Simulation summary

Compound, System, Theory, Remark, Result
tungsten (110) surface with an ordered (2×1) oxygen adlayer in three-fold hollows at half-monolayer coverage, "reaction Ru(EtCp)2 → C14H17Ru* + H* (by C-H scission, with the H going to the surface's O; Ru(EtCp)2 = bis(ethylcyclopentadienyl)ruthenium), supercell area of 1.13 nm²", RPBE//r2SCAN+rVV10, not checked against measurements, reaction energy from the separated reactants to the adsorbed products 1.31 eV
bare TiN(100), "reaction [C7H8N]* + MoCl5 → Cl* + [C7H8N]MoCl4 at a full inhibitor layer of p-toluidine (bound by toluidine → C7H8N* + ½ H2; 5.6 per nm²), 1.78 nm² cell, gas at 10 Pa", transition-state theory on rev-vdW-DF2//r2SCAN+rVV10, "not checked against measurements; from a constrained structure, not a true saddle; the adsorbed precursor is ionized, so this holds only at about one per cell; the final products' energy is unknown; with estimated vibrations", "log10(r_net / s⁻¹) per site at 250 °C, competing reactions neglected -70.5; log10(r_net / s⁻¹) per site at 400 °C, competing reactions neglected -55.3; log10(r_net / s⁻¹) per site at 550 °C, competing reactions neglected -45.6"
Ru(0001) (clean surface), "reaction [C3H3N2]* + Ru(tmm)(CO)3 → [C3H3N2]Ru(tmm)(CO)2* + CO (Ru(tmm)(CO)3 = tricarbonyl(trimethylenemethane)ruthenium) at a full inhibitor layer of imidazole (bound by imidazole → C3H3N2* + ½ H2; 4.4 per nm²), supercell area of 1.57 nm²", optB88-vdW//r2SCAN+rVV10, not checked against measurements; a spectator ligand has slipped on or left its metal; an unconfirmed saddle; the top may be a constrained point on the way into the layer, TS energy relative to separated reactants 0.66 eV; transition-state energy relative to the adsorbed state 1.44 eV
amorphous HfO2 with 6.7 OH per nm², "H2O adsorbed on a full inhibitor layer of octylphosphonic acid (bound by OctPO3H2 + OH* → PC8H17O3* + H* + H2O; 5.0 per nm²), 1.19 nm² cell", r2SCAN+rVV10, one patch of a glass that a learned potential made, nearest-neighbor distance from the molecule's H to surface O 1.87 Å; net Bader charge on the adsorbed molecule -0.02 e